Q: What does r²SCAN give for YGa6 (space group P4/nbm)?
A: The ε2^inter(0.5 eV) is 34, the ε2^inter(0.75 eV) is 41, the ε2^inter(1 eV) is 41, the ε2^inter(1.25 eV) is 45, the ε2^inter(1.5 eV) is 46 and the ε2^inter(2 eV) is 36.

Task: estimate the r²SCAN result for LiCuP2O6 (space group C2/c).
Answer: electron DOS effective mass 0.71 m_0, conduction-band effective DOS at room temperature 1.5e+19 cm^-3, ΔE to next CB 2.22 eV, hole mass 5.1 m_0, density of states effective mass of holes 4.3 m_0 and valence band effective density of states Nv at room temperature 2.3e+20 cm^-3

Q: What does r²SCAN give for Zr2Ti3Bi2 (space group C2/m)?
A: The incompressibility is 94 GPa.

Task: estimate the r²SCAN result for SrHf4(PO4)6 (space group R-3).
Answer: electron DOS effective mass 8.1 m_0, conduction-band effective DOS at room temperature 5.8e+20 cm^-3, ΔE to next CB 0.12 eV, hole mass 21 m_0, density of states effective mass of holes 20 m_0 and valence band effective density of states Nv at room temperature 2.3e+21 cm^-3

Task: estimate the r2SCAN+rVV10 result for LaFeB (space group P4/nmm).
Answer: ħω_p 2.10 eV, root-mean-square Fermi velocity 3.10 ×10⁵ m/s, ρ0λ product 39.4 ×10⁻¹⁶ Ω m², lowest Drude plasma frequency 0.57 eV, max. plasma freq. 2.55 eV and electrical resistivity times electron mean free path (ρ·λ) for transport along the best axis 27.4 ×10⁻¹⁶ Ω m²

Q: What does r²SCAN give for YSc5Pd6 (space group Cmmm)?
A: The Y 4d PDOS per atom integrated over occupied states is 2.1, the Y 4d-band center vs. EF (occupied states) is -2.67 eV, the Sc 3d PDOS per atom integrated over occupied states is 1.7, the Sc 3d-band center vs. EF (occupied states) is -2.40 eV, the Pd 4d PDOS per atom integrated over occupied states is 9.3 and the Pd 4d-band center vs. EF (occupied states) is -3.65 eV.

Task: estimate the r²SCAN result for MgIr4Sn6 (space group I-42m).
Answer: incompressibility 134 GPa

Q: What does r²SCAN give for SrPdPt2Ga2 (space group P-3m1)?
A: The R at λ = 450 nm is 56 %, the R at λ = 550 nm is 55 %, the R at λ = 633 nm is 54 % and the R at λ = 650 nm is 57 %.